First-principles data

a free-standing (111) film of 4 cation layers cut from polar orthorhombic (Pca21) HfO2, polar axis c, with 1 × (OH⁻ added on the positive face and H⁺ added on the negative face) per 45 Å² cell | r2SCAN+rVV10 (remark: not checked against measurements) | specific surface energy (mean of both faces, relative to the crystal and free H2O at 0 K) 1.28 J/m2 | E − E_ref (ref.: bulk monoclinic P21/c with isolated H2O at 0 K) 493.8 meV per cation | bulk energy of the parent phase with respect to monoclinic P21/c bulk 44.8 meV per cation | formation energy per pair of surface charges from the clean film and H2O (negative when energetically favoured) -2.477 eV
slab model of the monoclinic ZrO2 (110) surface (P21/c, free-standing, 8 cation layers), εxx = εyy = +3%, clean slab | one-shot HSE06 on r2SCAN+rVV10 orbitals and geometries (remark: not checked against measurements) | specific surface energy (mean of both faces, relative to the equally strained crystal) 1.29 J/m2 | E_rel (ref. bulk m-phase, P21/c, at zero strain) 473.9 meV per cation | energy of the equally strained parent crystal relative to the unstrained bulk monoclinic (P21/c) phase 61.3 meV per cation
free-standing brookite TiO2 nanosheet with (100) faces and 5 cation layers, orientation given in the axes of a 9.2 × 5.4 × 5.1 Å cell, both faces clean | LDA on r2SCAN+rVV10 geometries (remark: not checked against measurements) | specific surface energy (mean of both faces) 1.23 J/m2 | unsigned vacuum potential jump ΔV_vac between opposite faces 0.16 eV
cubic ruthenium monoaluminide in #221, (111) surface, outer planes as cut: Ru/Al/Ru/Al at depths of 0.0/0.9/1.7/2.6 Å | optB88-vdW//rev-vdW-DF2 (remark: not checked against measurements) | specific surface energy (at mid-range chemical potentials) 3.36 J/m2
a free-standing (111) film of 8 cation layers cut from cubic (fluorite, Fm-3m) CeO2, bare | PBEsol on r2SCAN+rVV10 geometries (remark: not checked against measurements) | specific surface energy (mean of both faces) 0.83 J/m2 | energy relative to the bulk cubic (fluorite, Fm-3m) phase 164.5 meV per cation | unsigned vacuum potential jump ΔV_vac between opposite faces 0.00 eV
free-standing Hf0.5Zr0.5O2 slab (parent phase: antipolar orthorhombic Pbca, orientation: (100), cation layers: 6), bare slab biaxially strained by +3%, Hf and Zr on alternating cation planes, indices based on a 10.0 × 5.2 × 5.1 Å unit cell | r2SCAN on r2SCAN+rVV10 geometries (remark: not checked against measurements) | specific surface energy (mean of both faces, relative to the equally strained crystal) 1.79 J/m2 | E_rel (ref. bulk m-phase, P21/c, at zero strain) 631.0 meV per cation | energy of the equally strained parent crystal relative to the unstrained bulk monoclinic (P21/c) phase 107.8 meV per cation | unsigned vacuum potential jump ΔV_vac between opposite faces 0.00 eV
hexagonal Al5W in #182, (10-12) surface, outer planes as cut: Al2/AlW/Al2/AlW at depths of 0.0/0.5/1.0/1.5 Å | rev-vdW-DF2 (remark: not checked against measurements) | specific surface energy (at mid-range chemical potentials) 2.13 J/m2 | specific surface energy (Al-poor limit) 2.11 J/m2 | specific surface energy (Al-rich limit) 2.14 J/m2
cubic ruthenium monosilicide in #221, (210) surface, outer planes as cut: Si/Ru/Si/Ru at depths of 0.0/0.7/1.3/2.0 Å | RPBE//rev-vdW-DF2 (remark: not checked against measurements) | specific surface energy (at mid-range chemical potentials) 1.93 J/m2
freestanding corundum-type Al2O3 (α phase, R-3c) nanosheet with (01-12) faces and a thickness of 8 cation layers, orientation referred to a 4.8 Å × 4.8 Å × 13.0 Å cell, in-plane strain εxx = εyy = -2%, uncovered faces | one-shot HSE06 on r2SCAN+rVV10 orbitals and geometries (remark: not checked against measurements) | specific surface energy (mean of both faces, relative to the equally strained crystal) 1.85 J/m2 | energy relative to the bulk α (corundum, R-3c) phase without strain 366.2 meV per cation | energy of the equally strained crystal that it was cut from relative to the bulk α (corundum, R-3c) phase without strain 29.3 meV per cation
hexagonal dipalladium silicide in #189, (10-10) surface, outer planes as cut: Pd/Pd2Si/Pd/Si at depths of 0.0/1.5/3.0/3.4 Å | optB88-vdW//rev-vdW-DF2 (remark: not checked against measurements) | specific surface energy (at mid-range chemical potentials) 1.78 J/m2
free-standing (110) film of 8 cation layers cut from zinc blende (F-43m) GaN, orientation given in the axes of a 4.5 × 4.5 × 4.5 Å cell, both faces clean | r2SCAN+rVV10 (remark: not checked against measurements) | specific surface energy (mean of both faces) 2.26 J/m2 | energy relative to bulk wurtzite (P63mc) 518.1 meV per cation | energy of the crystal that it was cut from relative to the bulk wurtzite (P63mc) phase 13.6 meV per cation | unsigned vacuum potential jump ΔV_vac between opposite faces 0.00 eV
cubic titanium(III) nitride in #225, (153) surface, unreconstructed, vicinal to N-ended (111), lowest-energy edge termination in PBEsol at midway chemical potentials, whose least coordinated atom is N with 3 neighbours, with 1 fewer N atom per period than the crystal and its terraces would have | DFT-PBEsol (remark: not checked against measurements) | specific surface energy (chemical potentials midway between the pure elements' limits) 2.68 J/m2
free-standing wurtzite (P6_3mc) ZnO(10-10) slab with 6 cation layers, clean surface | r2SCAN+rVV10 (remark: not checked against measurements) | specific surface energy (mean of both faces) 1.29 J/m2 | energy relative to bulk wurtzite (P63mc) 225.9 meV per cation | unsigned vacuum potential jump ΔV_vac between opposite faces 0.01 eV
orthorhombic scandium monosilicide in #63, (111) surface, outer planes as cut: Sc/Si/Si/Sc at depths of 0.0/0.1/1.9/2.0 Å, axes: 4.0 × 9.9 × 3.7 Å | RPBE//rev-vdW-DF2 (remark: not checked against measurements) | specific surface energy 1.67 J/m2
tungsten silicide, (3 2 -3) surface, C11b structure, unreconstructed, vicinal to (110) | r2SCAN+rVV10 on rescaled PBEsol geometries (remark: not checked against measurements) | specific surface energy 2.91 J/m2
free-standing (100) film of 3 cation layers cut from body-centred tetragonal (P42/mnm) AlN, orientation given in the axes of a 5.3 × 5.3 × 3.1 Å cell, both faces clean | r2SCAN+rVV10 (remark: not checked against measurements) | specific surface energy (mean of both faces) 1.89 J/m2 | energy relative to bulk wurtzite (P63mc) 713.1 meV per cation | energy of the crystal that it was cut from relative to the bulk wurtzite (P63mc) phase 71.5 meV per cation | unsigned vacuum potential jump ΔV_vac between opposite faces 0.00 eV